DFT results

| Compound | Symmetry | Case | Theory | Result |
|---|---|---|---|---|
| Li4Mg24Zn8Hf3O40 | P1 | - | r2SCAN | bulk modulus 161 GPa |
| Ba₂KPCl₂ | P6₃mc | - | r2SCAN+rVV10 | formation energy -2.07 eV atom⁻¹ |
| Ba-Sc-Ir-Cu compound BaSc₄Ir₃Cu | P4/nmm | - | r2SCAN | calculated density 8.41 g/cm^3; formation energy with respect to competing phases 42 meV atom⁻¹; cohesive energy E_c 5.61 eV atom⁻¹; electronic DOS g(E_F) 0.54 per eV per atom |
| CaKSF | Pnma | - | r2SCAN | formation energy -2.60 eV atom⁻¹ |
| YRh3O6 | P212121 | Sr on Y's site | the study of a defect (r2SCAN, against HSE06's band edges, with one trapped carrier's self-interaction removed) | mid-gap defect formation energy in the most favourable chemical-potential limit -0.04 eV |
| SiN2 | Pa-3 | (100) surface | r2SCAN | surface energy per unit area 2.50 J m-2 |
| MgCa₄Te₂S₃ | R-3m | - | r2SCAN+rVV10 | bulk modulus 56 GPa |
| Na2Zn3Sn2S8 | P-4 | - | derived from HSE06, and from the study of doping limits (r2SCAN, against HSE06's band edges) | width of the Fermi-level window between the doping limits 0.96 eV |
| potassium gallium fluoride (KGaF₄) | Pnma | - | r2SCAN | magnetic moment 0.00 Bohr magnetons per atom |
| 2H-MoSeS | P63mc | interstitial H | r2SCAN+rVV10, against HSE06's band edges | donor level below the CBM 0.42 eV; depth of the deepest CTL from the closest band edge 0.42 eV; formation energy of H_i⁺ at the VBM 1.22 eV |
| Cs2PdSb2 | Cmcm | - | r2SCAN+rVV10 | formation energy -0.46 eV atom⁻¹ |
| La₃AsTe₃ | P2₁3 | - | PBEsol | bulk modulus 62 GPa |
| yttrium tin silicide (YSnSi) | Cmcm | - | r2SCAN | calculated density 5.60 g/cm^3; formation energy with respect to competing phases 41 meV atom⁻¹; cohesive energy E_c 4.62 eV atom⁻¹; electronic DOS g(E_F) 0.40 per eV per atom |
| potassium sodium calcium oxide (KNaCaO₂) | P-3m1 | - | r2SCAN+rVV10 | calculated density 2.49 g/cm^3; formation energy with respect to competing phases 120 meV atom⁻¹; cohesive energy E_c 3.97 eV atom⁻¹ |
| Tl(OH)F₂·H₂O | Cm | - | r2SCAN+rVV10 | formation energy -1.39 eV atom⁻¹ |
| chalcopyrite ZnSiSb₂ | - | (100) surface plane | the study of adsorption in HSE06 (starting from r2SCAN's structures) | O adsorption energy (HSE06) -1.14 eV; S adsorption energy (HSE06) -1.71 eV; HSE06 adsorption energy difference ΔE_O* − ΔE_S* 0.57 eV |